First-principles data

formula & symmetry & case & functional & result \\
\hline
InPdBa & C2/m, monoclinic & (0 1 0)-oriented surface, 7.1-Å-thick slab & r²SCAN+SOC & computed energy gap 0.00 eV \\
GaMn3Hf2 & R-3m, rhombohedral & neutral Ga antisite on the Hf site, periodic cell with 24 atoms & GGA-PBEsol & electronic density of states near the Fermi level (within about 0.4 eV) 1.059 states/eV per atom \\
Mo5VTa6C2N6 & Cm, monoclinic & dopants on mutually distant sites & HISS & electronic density of states near the Fermi level (within about 0.4 eV) 0.310 states/eV per atom \\
Mg6ZnAl & C2/m & - & GGA-PBEsol & electronic density of states near the Fermi level (within about 0.4 eV) 0.381 states/eV per atom \\